We ran r2SCAN + SOC on electrons as charge carriers in changchengite (IrBiS) (remark: The undoped crystal's own electrons and holes change the coefficient by 10 μV/K or more up to 10¹⁸ per cm³ at 600 K and up to 10¹⁹ at 900 K, and the second set's often at heavier doping and lower temperature too. Those values hang on the gap, and on giving electrons and holes the same relaxation time. r2SCAN usually makes a gap too narrow. HSE06 gives these bands a gap of 1.20 eV) and found that its thermopower S with 1e+18 carriers/cm³ at 600 K is -664 uV/K, its thermopower S with 1e+19 carriers/cm³ at 600 K is -481 uV/K, its thermopower S with 1e+20 carriers/cm³ at 600 K is -291 uV/K and its thermopower S with 1e+21 carriers/cm³ at 600 K is -140 uV/K.